optB86b-vdW run on FeB-type titanium monosilicide(100) surface, slab thickness = 6.5 Å (remark: doubtful) finished: density of states within about 0.2 eV of the Fermi level = 0.574 states/eV per atom
DFT-PBE run on NiCo2Fe3(010) surface in Cmmm, orthorhombic, slab thickness = 17.5 Å finished: density of states within about 0.2 eV of the Fermi level = 0.980 states/eV per atom, spin polarisation near the Fermi level = -71.79 %, largest spin moment on one atom = 2.932 μB
DFT-PBEsol run on PdPtSi2(100) surface in Pmn21, orthorhombic, slab thickness = 3.6 Å finished: density of states within about 0.2 eV of the Fermi level = 0.640 states/eV per atom
PBE+D3(BJ) run on SnTiS2Se2 in P2/m, monoclinic, nanosheet, thickness of 2 layers finished: density of states within about 0.2 eV of the Fermi level = 0.223 states/eV per atom
DFT-PBEsol run on Mo2WTa(110) surface in Fm-3m, cubic, slab thickness = 9.0 Å (remark: doubtful) finished: density of states within about 0.2 eV of the Fermi level = 0.691 states/eV per atom
PBE+D3 run on SnAuLi2(110) surface in F-43m, cubic, slab thickness = 6.8 Å finished: density of states within about 0.2 eV of the Fermi level = 0.415 states/eV per atom
DFT-PBEsol run on W2VSi6(001) surface in Immm, orthorhombic, slab thickness = 9.5 Å finished: density of states within about 0.2 eV of the Fermi level = 0.531 states/eV per atom
DFT-PBEsol run on Fe4Ni in C2/m finished: density of states within about 0.2 eV of the Fermi level = 1.121 states/eV per atom, spin polarisation near the Fermi level = -16.89 %, largest spin moment on one atom = 2.401 μB